Within harmonic transition-state theory on RPBE//rev-vdW-DF2, the elementary step SiBr2Cl2* → SiBr2Cl* + Cl* on the Si-terminated (210) surface of TiSi (cell with b < c < a) (remark: only an estimate, as no saddle converged; the reactant is unbound in this method, so this means little) is found to have a log10 of the forward rate constant in s⁻¹ (200 °C) of 7.0, a log10 of the forward rate constant in s⁻¹ (300 °C) of 7.9 and a log10 of the forward rate constant in s⁻¹ (400 °C) of 8.6.
Within harmonic transition-state theory on RPBE//rev-vdW-DF2, the reaction CH2* → CH* + H* on Mo/Si-terminated tetragonal MoSi2(110) is found to have a log10 of the forward rate constant in s⁻¹ (200 °C) of 11.7, a log10 of the forward rate constant in s⁻¹ (300 °C) of 12.0, a log10 of the forward rate constant in s⁻¹ (400 °C) of 12.2 and a log10 of the backward rate constant in s⁻¹ (300 °C, per site at unit coverages) of 7.2.